We ran revPBE on the (010) surface of Nb2 Zr1 (space group Fmmm, No. 69) (thickness t = 9.9 Å) and found that its workfunction is 3.72 eV. We ran DFT (r2SCAN) on Nb1 O4 Ti1 (space group Cmmm, No. 65) and found that its heat of formation is -3.04 eV atom⁻¹. We ran DFT-PBE on the (110) surface of rock-salt LiCl (thickness t = 14.3 Å) and found that its surface energy σ is 0.30 J/m^2. When the (11-20) surface of SrMgCuSb2 (space group P3m1) (6.7 Å film) is calculated with PET-OMAD-S (machine-learned potential), the surface energy σ is 0.46 J/m^2. When Hf5 N5 O1 S1 (space group Cm, No. 8) is calculated with SevenNet-l3i5 (machine-learned potential), the volume is 13.2 Å³ per atom. When B4 Cr1 Fe1 (space group P-6m2, No. 187) is calculated with DFT (LDA), the near-Fermi-level density of states (DOS, window half-width ≈ 0.4 eV) is 0.473 states/eV per atom. We ran DFT-PBE on the (110) surface of Co1 Fe3 Ni2 (space group Pmmm, No. 47) (thickness t = 6.2 Å) and found that its average nearest-neighbor distance ⟨dNN⟩ is 2.486 angstrom, its slab thickness between the outermost nuclei is 4.069 angstrom and its shortest interatomic distance is 2.479 angstrom. When the (110) surface of zinc-blende BP (thickness t = 6.4 Å) is calculated with DFT-PBE, the surface energy σ is 1.94 J/m^2.